Calculated properties

Ti$_{3}$Ag$_{2}$TeP$_{6}$O$_{24}$ in R3 / MACE-MPA-0 (machine-learned potential) / C$_{44}$: 41.87 GPa / maximum zone-centre phonon frequency ω$_{max}$ of the modelled cell: 1176 cm⁻¹ / Poisson's ratio from the Hill-averaged bulk and shear moduli: 0.288 / polycrystalline longitudinal sound velocity: 6.156 km s⁻¹ / transverse sound velocity v$_{t}$ of the polycrystalline aggregate: 3.360 km s⁻¹ / elastic Debye temperature θ$_{D}$: 465.8 K
Zn$_{3}$SeTe$_{2}$ in P3m1 / Stillinger-Weber (force field) / C$_{44}$: 25.24 GPa / Poisson's ratio from the Hill-averaged bulk and shear moduli: 0.321 / polycrystalline longitudinal sound velocity: 4.398 km s⁻¹ / transverse sound velocity v$_{t}$ of the polycrystalline aggregate: 2.259 km s⁻¹ / elastic Debye temperature θ$_{D}$: 252.8 K
SnZrGeSi$_{3}$N$_{8}$ in R3m / PET-MAD-S 1.6 (machine-learned potential) / C$_{44}$: 130.9 GPa / maximum zone-centre phonon frequency ω$_{max}$ of the modelled cell: 914.0 cm⁻¹ / ΔH$_{mix}$ relative to Sn$_{2}$GeSi$_{3}$N$_{8}$ (R3m) and Zr$_{2}$GeSi$_{3}$N$_{8}$ (R3m): 6.546 meV per atom / Poisson's ratio from the Hill-averaged bulk and shear moduli: 0.249 / polycrystalline longitudinal sound velocity: 8.681 km s⁻¹ / transverse sound velocity v$_{t}$ of the polycrystalline aggregate: 5.015 km s⁻¹
Zn$_{3}$STe$_{2}$ in I$\bar{4}$m2 / SevenNet-l3i5 (machine-learned potential) / C$_{44}$: 31.66 GPa / Poisson's ratio from the Hill-averaged bulk and shear moduli: 0.316 / polycrystalline longitudinal sound velocity: 3.999 km s⁻¹ / transverse sound velocity v$_{t}$ of the polycrystalline aggregate: 2.074 km s⁻¹ / elastic Debye temperature θ$_{D}$: 232.4 K